First-principles data

Calculations on CHCHCHC(CH)CHC on CN/Ru(0001) at a precoverage of 2.0 CN/nm² (1.02 nm² cell) with rev-vdW-DF2 yield a net QTAIM charge on the adsorbate of -1.31 e, an adsorption-induced work function change of -0.73 eV and a wavenumber of the stiffest harmonic adsorbate mode of 3058 cm-1.
With DD-PBE0, we obtain for amorphous InGaZnO₄ containing an O_i defect (at a site where it rests at charge 0 as a peroxide ion, with O bonded to Ga at 1.96 Å, Zn at 2.07 Å, In at 2.38 Å, and O bonded to Ga at 2.05 Å, Ga at 2.12 Å, In at 2.38 Å) (remark: a learned potential made the glass; not checked against measurements, and a related check on crystals missed; one site in one model; includes a lasting rearrangement of the glass) a (0/−2) transition level below the conduction band of 1.51 eV and a (0/−2) transition level above the valence band of 2.09 eV.
With transition-state theory on ωB97M-V//r2SCAN+rVV10, we obtain for the reaction O-H* + O-InMe2* → (O)2InMe* + CH4 (later ligand exchange; following O-H* + InMe3 → O-InMe2* + CH4; the grafted In is bonded to one O of the surface) on amorphous SiO2 with 4.1 OH per nm² (1.45 nm² cell) (remark: r2SCAN+rVV10 missed its lab check on barriers; one patch of a glass that a learned potential made) a base-10 logarithm of the barrier-crossing rate constant in s⁻¹ at 100 °C of -1.6, a base-10 logarithm of the barrier-crossing rate constant in s⁻¹ at 200 °C of 1.4, a base-10 logarithm of the barrier-crossing rate constant in s⁻¹ at 300 °C of 3.3 and a base-10 logarithm of the barrier-crossing rate constant in s⁻¹ at 400 °C of 4.7.
With HISS, we obtain for a N-for-O substitution (N_O) in m-HfO₂ (on the O site with 3 Hf neighbours at a mean 2.08 Å, net spin 1 μB at charge 0 and 0 μB at charge -1, in a metastable form at charge -1) (remark: one charge is never the lowest (negative U); the host also self-traps holes; such barriers missed their lab check, and real ones can be far lower) a ΔEb for hole capture, q = -1 (classical, from potential energy curves along the configuration coordinate) of 0.52 eV and a Marcus-theory energy barrier to hole capture, initial charge -1 of 0.49 eV.